With r²SCAN, we obtain for the (001) surface of AgInSn2Se2S4 [I41/amd] a surface energy σ of 0.27 J/m^2. With r²SCAN, we obtain for Cu₃HfTa₃O₁₂ [R-3] an incompressibility of 153 GPa. With r2SCAN+U, we obtain for HgMnWO₆ [P312] a largest local moment of 2.62 Bohr magnetons, a magnetic polarization J of 0.32 T and an energy by which FM order is favored over the best competing order of 0.5 meV per magnetic atom. With HSE, we obtain for Cs₃MoO₅ [I4/mmm] a calculated smallest direct band-gap energy E_g,dir of 3.49 eV and a calculated energy gap including spin-orbit interaction of 3.44 eV. With r²SCAN, we obtain for Ta₃NbSn [P4/nmm] a volume of 18.9 Å^3/atom. With r²SCAN, we obtain for Ti3Ru3Pt2 [P2/m] a volumetric mass density of 11.81 g/cm³, an energy relative to the most stable decomposition products of 126 meV/atom, a cohesive energy of 6.22 eV atom⁻¹ and a DOS at the Fermi level of 0.35 per eV per atom. With rev-vdW-DF2, we obtain for Cs₂La₂S₃ [R-3m] a total magnetic moment per atom of 0.00 μB per atom. Calculations on substitutional Na on the Ba site (Na(Ba)) in Ba₃PtZrSe₂S₄ [Cc] with the study of a defect (r2SCAN, against HSE06's band edges, with one trapped carrier's self-interaction removed) yield a defect formation energy E_f (E_F at midgap, most favorable chemical potentials) of 0.31 eV. With r²SCAN, we obtain for the (111) facet of La₂Hf₂O₇ pyrochlore (remark: may be polar) a surface energy σ of 1.56 J/m^2. Calculations on the (101) facet of Pd₃Au₃Zn₂Al₄ [P4/mmm] with r²SCAN yield a surface energy σ of 1.11 J/m^2. With r²SCAN, we obtain for Al₈F₂₅ [P-42m] a volume of 13.5 Å^3/atom. Calculations on BaSrZnTeO₆ [P4₂/nnm] with r2SCAN+rVV10 yield a shear elastic modulus of 68 GPa and a Young's modulus (Y) of 177 GPa. With HSE, we obtain for ZnBeAlPN₄ [I-4] a HSE06 bulk modulus of 216 GPa, a HSE06 shear modulus G of 140 GPa and a HSE06 Young's modulus of 345 GPa. With G0W0@r2SCAN, we obtain for Ba₂Sr₂O(O₂)₃ [Pmma] a calculated G₀W₀ gap of 5.42 eV. With r2SCAN+U, we obtain for Ba₅Co₅O₁₃F [Cc] a largest local moment of 2.87 Bohr magnetons, a magnetic polarization J of 0.00 T and an energy by which FM order is favored over the best competing order of -169 meV per magnetic atom. As measured, Ba5Co5O13F (10H, P63/mmc) has an ordered moment of 2.5 μB (for Co, tetrahedral Co4+ site, moments perpendicular to c). With HSE, we obtain for CaGeN2 [R-3m] a calculated bandgap energy of 3.21 eV.